With r²SCAN, we obtain for As2 Ca1 Mn2 in P2₁/m, #11 (remark: doubtful) an E_f of -0.75 eV per atom. With r²SCAN, we obtain for Ca2ZnPAs in Cmc21 an E_f of -1.16 eV per atom. With RPA@r2SCAN, we obtain for Mg2SeTe in P4/mmm an E_f of -1.23 eV per atom. Calculations on Ca1 Ir1 La1 in I4mm, #107 with HSE (remark: doubtful: it includes the strain energy of another functional's geometry) yield an E_f of -0.42 eV per atom. With HSE, we obtain for B3AlP3As in Amm2 an E_f of -0.15 eV per atom. Calculations on In3 Sn1 in I4/mmm, #139 with r²SCAN yield an E_f of 0.06 eV per atom. With rSCAN, we obtain for Br2 Cl4 Rb2 Ti1 in I4/mmm, #139 (remark: doubtful: it includes the strain energy of another functional's geometry) an E_f of -2.00 eV per atom. With GGA-PBEsol, we obtain for Mg1 Mo2 O4 in Fd3̄m, #227 an E_f of -1.83 eV per atom.